BiTi<sub>2</sub>FeO<sub>6</sub> [I4mm]
functional: PBEsol
total magnetic moment per atom: 0.36 Bohr magnetons per atom

ScTiBr<sub>6</sub> [R-3]
functional: MVS
total magnetic moment per atom: 0.12 Bohr magnetons per atom

CuPtCo<sub>2</sub> [P4mm]
functional: PBEsol
total magnetic moment per atom: 0.88 Bohr magnetons per atom

AlCoRuTa [Pmmm]
functional: HISS
total magnetic moment per atom: 0.27 Bohr magnetons per atom